DFT results

formula; symmetry; system; method; remark; calculated band-gap energy [eV]; experiment
Al3 As2 P1; Cmc2_1, No. 36; -; r²SCAN; -; 2.18; -
Y3Rh2; R-3; -; r2SCAN+rVV10; -; 0.00; Y3Rh2 (I4/mcm): band gap = 0 eV (a metal, no gap)
Sc1 Se2 Tl1; P-3m1, No. 164; -; r2SCAN+rVV10; -; 0.07; -
B1 Cl3; P6_3/m, No. 176; -; r²SCAN; -; 5.15; -
Cu2 In1 Tm2; P4/mbm, No. 127; -; r²SCAN; 4f levels left out; 0.00; -
SrNi2Ge2; I4/mmm; -; r²SCAN; -; 0.00; band gap = 0 eV (ThCr2Si2 type, a metal, no gap)
B2 K1 Nb1 O6; Cc, No. 9; -; HSE; -; 4.98; -
BeNiF6; P21/c; -; HSE; -; 3.45; -
Ba1 Na4 O3; C2/m, No. 12; start: r²SCAN; GW (G₀W₀@r2SCAN); -; 4.39; -
Au1 F16 Li3 O8 Re4; Pmm2, No. 25; -; HSE; -; 1.82; -
ordered Ga0.6Al0.4P; Cmc2_1, No. 36; -; HSE; -; 2.36; -
Mg1 S1 Se1 Zn1; P3m1, No. 156; -; DD-RSH-CAM with spin-orbit coupling; -; 3.85; -
Br6 Cs2 Li1 Sc1; R-3m, No. 166; -; DD-r2SCANH with spin-orbit coupling; -; 5.79; -
full-Heusler Co2FeGe; -; -; r²SCAN; -; 0.00; -
PbHf3Si4O16; P-4m2; -; HSE; -; 3.53; -
Cd1 Ti2; I4/mmm, No. 139; -; GGA-PBE; -; 0.00; -
Rh2 Si1; Pnma, No. 62; -; r²SCAN; -; 0.00; -
Hf1 S1 Te1; Pnma, No. 62; -; r²SCAN; -; 0.25; -
Br2 F2 Hf1; P4/mmm, No. 123; -; HSE; -; 3.81; -
In1 Na1 O2; R-3m, No. 166; -; HSE; -; 3.60; band gap = 3.9 eV (powder)
Ge2 P1 Pd6; P-6, No. 174; -; r²SCAN; -; 0.00; -
H2 Hf1 O6 P2; P-3m1, No. 164; -; DD-r2SCANH with spin-orbit coupling; -; 8.73; -
F6 Pt1 Rb2; P-3m1, No. 164; -; r²SCAN; -; 3.24; -
ordered Cs0.5Li1.5O; C2/m, No. 12; -; r²SCAN; -; 3.76; -